Computed values

r2SCAN predicts that Ni₃SiP₁₂ in R3̄ has a volume of 15.3 Å^3/atom.
r²SCAN, against HSE06's band edges gives Cl in an interstitial position in cadmium cyanamide in R3̄m an acceptor charge transition level referenced to the VBM of 1.11 eV and a deepest defect level measured from the nearest band edge of 1.11 eV.